Computed values

r2SCAN+rVV10 run on Na₃LiS₄(10-11) (space group P-6m2) finished: surface formation energy = 0.46 J m-2
GIPAW in r2SCAN-L, on the structure from r2SCAN run on monoclinic aluminum orthoniobate, element: O finished: site-averaged isotropic shift δ_iso of ¹⁷O = 313 ppm, greatest oxygen-17 NMR shielding span = 630 ppm
PBEsol+DMFT at 600 K, paramagnetic run on barium monoferrite (space group Cmc2₁) finished: highest DMFT-calculated instantaneous local moment along the quantization axis = 4.67 μB, largest screened local moment along one axis from paramagnetic DMFT = 4.64 μB, paramagnetic bandgap Eg calculated with DMFT = 4.05 eV
r²SCAN run on CrMnB₂ (space group Amm2) finished: modulus of rigidity (G) = 214 GPa, E = 504 GPa